Simulation summary

r²SCAN gives CuAg3Br4 [Pm-3m] (remark: doubtful: the cell and its end members may not have kept one structure) a mixing enthalpy with respect to Fm-3m AgBr and Fm-3m CuBr of 30.87 meV atom⁻¹.
r2SCAN+rVV10 predicts that CuAgBr2 [P4/mmm] (remark: doubtful: it includes the strain energy of another functional's geometry) has a mixing enthalpy with respect to Fm-3m AgBr and Fm-3m CuBr of 47.16 meV atom⁻¹.